Simulation summary

[r2SCAN+rVV10] α-cristobalite SiO2(101) with 4.9 single silanols per nm², band of the O-H stretch of OH bonded to Hf and Si (one mode per cell) at the reacting site after the step O-HfCl3* + MeNH2 → O-HfCl2(NHMe)* + HCl (earlier: HfCl4 binds at O-H and loses Cl as HCl), 1.6 nm² cell (remark: such values missed their lab check in r2SCAN+rVV10; the product may have lower forms): harmonic wavenumber = 3669 1/cm, ν_anh (Morse estimate) = 3476 1/cm, ν̃_harm with H replaced by ²H = 2671 1/cm